Calculated properties

* ScWB4(211) surface (Pbam, No. 55): r²SCAN specific surface energy 2.38 J m-2
* Nb5Ru (Cmmm): r²SCAN shear elastic modulus 62 GPa, modulus of elasticity in tension 168 GPa